First-principles data

Crystal, System, Functional, Remark, Result
alpha-quartz germanium dioxide, N incorporated on the O sublattice (N_O), r2SCAN, this charge state isn't settled, "shortest N–O separation, defect charge +5 1.11 Å; N dopant offset from the lattice site at q = +5 1.25 Å; shortest N–O separation, defect charge +4 1.16 Å; N dopant offset from the lattice site at q = +4 0.52 Å"
amorphous oxide of In and Ga in the atomic ratio 3:1, "Ga atom (bonded to 4 O; 2.95 Å from the defect) at interstitial H (charge +1; as a hydroxyl; nearest metals Ga at 2.5 Å, In at 2.7 Å, Ga at 2.9 Å, Ga at 3.2 Å and In at 3.2 Å)", LAK on r2SCAN geometries, such values missed their lab check; a learned potential made the glass, C_Q(⁷¹Ga) 20.3 MHz
Ru single atom + 2 V_S2 (adjacent columns) in free-standing 1H-MoS2 monolayer, where the atom settles on the sheet, r2SCAN+rVV10, this method missed its lab check, normal distance to the central plane of the 2D layer 1.75 Å
gaseous WOBr⁻, "triplet, anion of: bromooxotungsten", ωB97M-V//ωB97X-D3(BJ), "the singlet is spin-contaminated, so the true gap is probably about twice this; a ground state's spin is unsure", Eel(S = 0) − Eel(S = 1) 0.36 eV